DFT results

4H-SiC, La<sub>C</sub> defect, 4H polytype, hexagonal (h) C site, charge +2, 1 unpaired electron, La relaxed off the site by r²SCAN => interatomic distance between La and the closest of the silicon atoms neighboring it or its unrelaxed position 2.59 Å, k<sub>stretch</sub>(La–Si) for the Si closest to La among those adjacent to it or to its initial site 9.3 eV/Å², interatomic distance from La to each of its 2 nearest C among the neighbours of La and of its original site 2.66 Å, spring constant for stretching between lanthanum and each of the 2 closest carbon atoms adjacent to it or to its initial position 2.5 eV/Å², lanthanum–silicon separation (2nd–3rd closest Si atoms neighbouring La or its initial position) 2.68 Å, La–Si stretching force constant for the 2nd to 3rd nearest Si atoms among the neighbors of La and of its initial site 7.7 eV/Å²